Simulation summary

monoclinic gallia, Mg atom occupying a Ga lattice site paired with an In atom occupying a Ga lattice site
functional: DFT-r2SCAN
(1-/0) acceptor level above the valence band: 0.23 eV

Y4GeO8 [Pnma], Cl atom occupying an O lattice site, direct coordinates 0.12 0.25 0.78, Wyckoff symbol 4c
functional: r2SCAN with HSE06 band edges
(1-/1+) transition level above the valence band: 3.57 eV
(1-/1+) transition level below the conduction band: 1.44 eV